r2SCAN+D3(BJ) run on GeS2 (P42/nmc), Br substituting for S, 1 in 16 finished: substitutional energy = 1.1 eV
SevenNet-l3i5 (machine-learned potential) run on enargite-type Cu3SbS4, Ge dopant on a S site (site 3 of 3), 1/16 substitution finished: substitutional energy = 0.8 eV